compound; space group; case; method; remark; result
aluminum nitride; -; Si incorporated on the Al sublattice adjacent to B incorporated on the Al sublattice (Si_Al–B_Al), charge 0, C1 symmetry, local vibrational mode: the 3rd highest of 3, mostly of atoms other than the defect's B and Si, in a phonon gap; r2SCAN; -; "fraction of the mode's kinetic energy on an N atom 1.60 Å from the defect's B (largest fraction among 3 such atoms) 0.36; kinetic energy distribution (KED) fraction for the 2nd most contributing of 3 N atoms located 1.60 Å from the defect B 0.15; fractional contribution of the defect's boron atom to the kinetic energy of the mode 0.10; fraction of the mode's kinetic energy on a nearby Al atom (larger contribution of 2 such atoms) 0.09; fractional contribution of a nearby aluminum atom to the kinetic energy of the mode (lesser of 2 such contributions) 0.03; KE(N)/KE(mode) for N at 1.60 Å from defect B (3rd highest ratio of 3 such atoms) 0.03"
wurtzite GaN; P63mc; Al on Ga's site next to a vacancy of Ga, charge -1, C1 symmetry, local vibrational mode: the 2nd highest of 5, in a phonon gap; r2SCAN; -; "normalized kinetic energy distribution (KED) weight in the mode for a neighboring N atom 1.81 Å away from the defect's Al 0.40; fractional contribution of the defect's aluminum atom to the kinetic energy of the mode 0.23; fraction of the mode's kinetic energy on a nearby Ga atom (larger contribution of 2 such atoms) 0.08; fractional contribution of a nearby gallium atom to the kinetic energy of the mode (lesser of 2 such contributions) 0.08; squared amplitude of the normalized mass-weighted eigenvector on a N atom close to the defect 0.05; angle of the mode eigenvector to the crystallographic c axis at the defect's aluminum atom 83 °"
4H-silicon carbide; P6₃mc; Ti incorporated on the Si sublattice adjacent to Mg incorporated on the Si sublattice (Ti_Si–Mg_Si), 4H polytype, charge 0, C1 symmetry, local vibrational mode: the 2nd highest of 4, mostly of atoms other than the defect's Mg, in a phonon gap; r2SCAN; the ground state's spin is unsure; "squared amplitude of the normalised mass-weighted eigenvector on a C atom 2.12 Å from the defect Mg, larger of 2 such values 0.49; mode KE fraction on one C at 2.12 Å from defect Mg (lower of 2 values) 0.09; fraction of the mode's kinetic energy on a nearby Si atom (larger contribution of 2 such atoms) 0.07; fractional contribution of a nearby silicon atom to the kinetic energy of the mode (lesser of 2 such contributions) 0.06; fractional contribution of the defect's magnesium atom to the kinetic energy of the mode 0.02"
germanium; -; H interstitial adjacent to substitutional Al (Hᵢ–Al_Ge), at the measured lattice, charge 0, Cs symmetry, local vibrational mode: the 4th highest of 5, mainly a stretch of Ge-Al; r2SCAN; the cell may be too small; "fractional contribution of the defect's aluminum atom to the kinetic energy of the mode 0.76; kinetic energy fraction of the mode localized on a Ge neighbor at 2.42 Å from the defect Al 0.14; squared amplitude of the normalised mass-weighted eigenvector on a Ge atom 2.41 Å from the defect Al, larger of 2 such values 0.04; mode KE fraction on one Ge at 2.41 Å from defect Al (lower of 2 values) 0.04; angle between ⟨111⟩ and the displacement of the defect Al atom 21 °"
alpha-quartz germanium dioxide; P3₁21; H interstitial adjacent to N incorporated on the O sublattice (Hᵢ–N_O), charge +1, C1 symmetry, local vibrational mode: the 3rd highest of 3, an asymmetric Ge-N-Ge stretch, in a phonon gap; r2SCAN; -; "fractional contribution of the defect's nitrogen atom to the kinetic energy of the mode 0.74; fractional contribution of the defect's hydrogen atom to the kinetic energy of the mode 0.13; kinetic energy fraction of the mode localized on a Ge neighbor at 1.91 Å from the defect N 0.05; kinetic energy fraction of the mode localized on a Ge neighbor at 1.92 Å from the defect N 0.04; angle of the mode eigenvector to the crystallographic c axis at the defect's nitrogen atom 57 °"